Formula & Case & Functional & Remark & Isotropic hyperfine coupling constant of ¹⁷⁷Hf [MHz] & ¹⁷⁷Hf dipolar HFC A_dip (A∥ = A_iso + 2A_dip) [MHz] \\
\hline
monoclinic hafnia & (C_O + Sn_Hf) complex, charge +1, spin 1/2, on the O site with 3 Hf at a mean 2.08 Å, about C1 symmetry, nucleus: Hf with 6 O at 2.04 to 2.17 Å and 1 C at 2.33 Å, 2.33 Å from the atom with the most spin & DD-PBE0 on HSE06 geometries & this charge is never the stable one; the isotropic part lacks core polarization & 5.47 & 10.3 \\